Q: What does r²SCAN give for SrCu (No. 62)?
A: The spectral width of the indefinite-permittivity range is 0.00 eV and the mean interband ε″ (800–2500 nm) is 34.

Q: What does r²SCAN give for LaPdGa2 (R-3m)?
A: The spectral width of the indefinite-permittivity range is 0.00 eV and the mean interband ε″ (800–2500 nm) is 37.

Q: What does r²SCAN give for Ca3Pt2Au (No. 65)?
A: The spectral width of the indefinite-permittivity range is 0.00 eV and the mean interband ε″ (800–2500 nm) is 24.

Task: estimate the r²SCAN result for Ba4N12Te (R-3).
Answer: spectral width of the indefinite-permittivity range 0.00 eV and mean interband ε″ (800–2500 nm) 11